Computed values

orthorhombic Cu$_{5}$Ga (space group Cmmm)
functional: DFT (r2SCAN)
remark: without LO-TO splitting
highest-frequency Γ mode without LO–TO splitting: 237 cm^-1

hexagonal RbInPH (space group P6$_{3}$mc)
functional: M05-2X
calculated band gap: 4.15 eV

tetragonal LaY$_{4}$Ag (space group P4/mmm)
functional: optB86b-vdW
density of states N(E) averaged over approximately E$_{F}$ ± 0.2 eV: 1.589 states/eV per atom

monoclinic KLaTi$_{2}$O$_{6}$ (space group C2/m), uniaxial [010] strain of +1%
functional: DFT-PBEsol
average volume per atom: 16.7 Å³ per atom

CaLaAuNi (space group Amm2)
functional: r2SCAN+rVV10
remark: doubtful: it includes the strain energy of another functional's geometry
formation energy: -0.46 eV per atom

NiAs-type ScTe (space group P63/mmc), +1% biaxial strain in the (11-20) plane
functional: DFT-PBEsol
average volume per atom: 24.8 Å³ per atom

MgNiCu (space group Imma)
functional: DFT (r2SCAN)
average volume per atom: 13.4 Å³ per atom

rhombohedral ZrTe$_{2}$ (space group R$\bar{3}$m), external pressure of 3 GPa
functional: r2SCAN+D3(BJ)
density of states N(E) averaged over approximately E$_{F}$ ± 0.2 eV: 0.256 states/eV per atom
average v$_{F}$: 5.427 10⁵ m/s

WMnFeAl (space group F-43m)
functional: DFT (r2SCAN)
lowest zone-center optical phonon frequency (negative if imaginary): 192.8 cm^-1

tetragonal YNb$_{2}$Ni$_{2}$ (space group I4/mmm)
functional: DFT (LDA)
calculated band gap: 0.00 eV

BaSr3Zn2 (space group P4mm), +2% uniaxial strain along [001]
functional: DFT (r2SCAN)
mean lateral strain ε$_{lat}$: -0.316 %

HfZr2MoN4 (space group P2/m)
functional: DFT (r2SCAN)
crystallographic density D$_{x}$: 9.295 g/cm³
mean nearest-neighbour distance: 2.236 Å
unit cell dimension a: 5.504 Å
unit-cell edge length b: 3.201 Å
c-axis lattice parameter: 5.527 Å
conventional-cell β: 109.8 deg